PBE run on Mn₃PdTe₄ in C2/m, monoclinic, lithium replacing manganese (next to 2 Mn and 6 Te), 1 in 12 finished: substitution energy = -1.40 eV
PBEsol run on Ga2AlAs3 in P63mc, Cd substituting for Ga (site 2 of 2), 1 in 12 finished: substitution energy = 1.07 eV
PET-OMat-S+D3(BJ) (machine-learned potential) run on TiBr3, Ru substituting for Ti in a sheet, 1 in 8 finished: substitution energy = 3.36 eV
PBE+D3 run on KBr in R3̄m, rhombohedral, tellurium replacing bromine, under -2.4% of biaxial strain in the (111) plane, 1 in 16 (remark: doubtful: it includes the strain energy of another functional's geometry) finished: substitution energy = 3.89 eV